Calculated properties

formula & system & theory & remark & isotropic component of the tin-119 hyperfine tensor [MHz] & axial component b of the tin-119 hyperfine tensor (A∥ = A_iso + 2b) [MHz] \\
\hline
tetragonal rutile tin(IV) oxide & O-site N, charge +1, spin 1, about Cs symmetry, nucleus: Sn with 6 O at 2.06 to 2.08 Å, 3.6 Å from the atom with the most spin & r²SCAN on HSE06 geometries & this charge is never the stable one; the isotropic part lacks core polarization & 37.1 & -0.79 \\